[SevenNet-0 (machine-learned potential)] Sn4Ni2Co (#12): modulus of rigidity (Hill average) = 24.33 GPa, E_VRH = 67.82 GPa, Voigt-Reuss-Hill Poisson ratio ν_VRH = 0.394, polycrystalline longitudinal sound velocity = 4.048 km/s, transverse acoustic velocity vT in polycrystalline form = 1.693 km/s, Debye characteristic temperature from elastic data = 216.8 K
[DFT (r2SCAN)] Ga3AlN3As (Pm): modulus of rigidity (Hill average) = 80.90 GPa, E_VRH = 204.4 GPa, Voigt-Reuss-Hill Poisson ratio ν_VRH = 0.264, empirical Vickers hardness estimate = 12.22 GPa, polycrystalline longitudinal sound velocity = 6.831 km/s, transverse acoustic velocity vT in polycrystalline form = 3.870 km/s
[PET-OMAD-S+D3(BJ) (machine-learned potential)] In2SeS (#44): modulus of rigidity (Hill average) = 17.60 GPa, E_VRH = 45.36 GPa, Voigt-Reuss-Hill Poisson ratio ν_VRH = 0.288
[MACE-MPA-0 (machine-learned potential)] Pd3PtSi8 (C2/m): modulus of rigidity (Hill average) = 48.29 GPa, E_VRH = 131.0 GPa, maximum phonon frequency at Γ (simulation cell) = 397.9 cm-1, ΔE_mix vs. Pnnm PtSi2 and Pnnm PdSi2 = 0.089 meV atom⁻¹, Voigt-Reuss-Hill Poisson ratio ν_VRH = 0.356, polycrystalline longitudinal sound velocity = 5.841 km/s
[DFT-PBEsol] AlGa2B2As5 (#160): modulus of rigidity (Hill average) = 54.04 GPa, E_VRH = 134.1 GPa, c11 = 157.8 GPa, c12 = 44.97 GPa, c13 = 42.52 GPa, c33 = 205.4 GPa
[DFT-PBEsol] MgBaO2 (#152): modulus of rigidity (Hill average) = 40.16 GPa, E_VRH = 104.2 GPa, c11 = 141.4 GPa, c12 = 65.64 GPa, c13 = 55.41 GPa, c33 = 135.6 GPa
[PET-OMat-S (machine-learned potential)] Sr2Zn2In3Ga3 (C2): modulus of rigidity (Hill average) = 12.89 GPa, E_VRH = 34.60 GPa, maximum phonon frequency at Γ (simulation cell) = 204.3 cm-1, ΔE_mix vs. I4mm SrZnIn3 and I4mm SrZnGa3 = 25.29 meV atom⁻¹, Voigt-Reuss-Hill Poisson ratio ν_VRH = 0.342, polycrystalline longitudinal sound velocity = 3.035 km/s
[PET-OMAD-S (machine-learned potential)] Ti3HfC3N (#160): modulus of rigidity (Hill average) = 173.9 GPa, E_VRH = 419.9 GPa, c11 = 459.8 GPa, c12 = 123.5 GPa, c13 = 135.1 GPa, c33 = 446.9 GPa
[MACE-MPA-0 (machine-learned potential)] Al8Co4Rh3Ir (#123): modulus of rigidity (Hill average) = 108.5 GPa, E_VRH = 276.1 GPa, c11 = 318.0 GPa, c12 = 143.1 GPa, c13 = 146.3 GPa, c33 = 312.3 GPa
[PET-OMat-S (machine-learned potential)] Pt4Ti2ZrSi4 (#44): modulus of rigidity (Hill average) = 74.16 GPa, E_VRH = 195.6 GPa, maximum phonon frequency at Γ (simulation cell) = 477.3 cm-1, ΔE_mix vs. Immm Zr3Pt4Si4 and Immm Ti3Pt4Si4 = 28.62 meV atom⁻¹, Voigt-Reuss-Hill Poisson ratio ν_VRH = 0.318, polycrystalline longitudinal sound velocity = 5.200 km/s
[SevenNet-l3i5 (machine-learned potential)] Sn4PdIr2 (#166): modulus of rigidity (Hill average) = 21.02 GPa, E_VRH = 58.94 GPa, c11 = 125.0 GPa, c12 = 91.76 GPa, c13 = 82.51 GPa, c33 = 140.2 GPa
[DFT-PBEsol] CdMgZn2S3Se (#6): modulus of rigidity (Hill average) = 23.12 GPa, E_VRH = 62.05 GPa, maximum phonon frequency at Γ (simulation cell) = 359.1 cm-1, ΔE_mix vs. Pmm2 Zn2Cd2S3Se and Pmm2 Zn2Mg2S3Se = -0.425 meV atom⁻¹, Voigt-Reuss-Hill Poisson ratio ν_VRH = 0.342, polycrystalline longitudinal sound velocity = 4.813 km/s